[PBEsol] orthorhombic O3 Pd1 Sr1 (Cmcm, no. 63): calculated band gap = 0.52 eV
[PBEsol] rhombohedral C5 Mo1 Si3 W1 (R3m, no. 160): lowest zone-centre optic mode frequency (negative when imaginary) = 55.34 cm^-1
[SCAN+rVV10] tetragonal As2 Hf1 Ru2 Zr1 (P4̄m2, no. 115): enthalpy of formation = -0.68 eV/atom
[r²SCAN] rhombohedral Al1 C1 Ti2 (R3m, no. 160): volume per atom = 13.9 Å³ per atom
[AM05] rhombohedral Ca1 Sb2 Ti1 (R3m, no. 160): lowest zone-centre optic mode frequency (negative when imaginary) = 111.9 cm^-1
[PBEsol] trigonal C1 Cr1 Ta1 (P3m1, no. 156), +1.5% (112̄0) biaxial strain, out-of-plane dimension fixed (remark: without LO-TO splitting): maximum zone-center phonon frequency (no LO-TO splitting) = 673 cm^-1
[r²SCAN] Al4P3Sb (P3m1): lowest zone-centre optic mode frequency (negative when imaginary) = 57.19 cm^-1
[SOGGA] monoclinic rubidium bisulfide (P2₁/m, no. 11): relative permittivity ε_r (electronic contribution, averaged over directions) = 2.845, directionally averaged long-wavelength refractive index = 1.687
[LDA] BeZn3SeTeS2 (Pmm2): calculated band gap = 1.08 eV
[r²SCAN+rVV10] rhombohedral Ga2 P1 Sb1 (R3m, no. 160), +2.4% (0001) biaxial strain, out-of-plane dimension fixed: ΔE vs. the undeformed cell = 13.59 meV atom⁻¹, average of the two in-plane principal stresses (tension taken as positive) = 3.556 GPa
[BEEF-vdW] orthorhombic Ag5 Au3 V2 (Amm2, no. 38): volume per atom = 17.9 Å³ per atom
[SevenNet-l3i5 (machine-learned potential)] ScAlN2 (Pmmn), +3% uniaxial strain along [100]: volume per atom = 10.2 Å³ per atom